[HSE06 ΔSCF on r²SCAN geometries] amorphous InGaZnO4, Zn atom (neighbours O at 1.85, 1.89 and 1.93 Å; nearest metal Ga at 3.00 Å; 3.32 Å from the defect) at an O vacancy (charge +2; the missing O was bonded to 1 Ga and 2 Zn; nearest metals Zn at 1.9 Å, Ga at 2.1 Å, Zn at 2.6 Å, Zn at 2.8 Å and Zn at 3.3 Å) (remark: not checked against measurements; a learned potential made the glass; without the cell's charged background, about 0.2 eV higher per unit of positive charge): Zn 2p XPS binding energy shift vs. the mean over Zn atoms in the defect-free film = 0.35 eV